Calculated properties

ZrTaSiGe in #25 (-1% biaxial strain in the (010) plane) was studied in DFT-PBEsol, where its unit cell dimension a equals 3.687 Å, its cell parameter along the b axis equals 7.717 Å, its unit-cell parameter c equals 4.725 Å, its mass density equals 9.210 g/cm³, its mean nearest-neighbor separation equals 2.652 Å and its minimum distance from Zr to its nearest neighbors equals 2.710 Å.